With RPBE//r²SCAN+rVV10, we obtain for the etch step (*N)3Si(NH2) + HF(g) + H2O(g) → (*N)2SiF(NH2) + *NH + H2O(g) (HF breaking the Si-N back bond, with H2O as the proton's relay) on amorphous Si3N4 with 4.3 NH2 and 4.3 NH per nm² (at the Si that starts bonded to N at 1.72, N at 1.75, N at 1.77 and N at 1.77 Å, whose 1.77 Å bond breaks, 1.16 nm² cell) (remark: not checked against measurements; a proton is already shared or passed in the adsorbed state; one patch of a glass that a learned potential made; one site of one small amorphous model; the surface is metastable, as it has a lower form) a co-adsorption energy of both molecules before reaction (negative if bound) of -0.86 eV.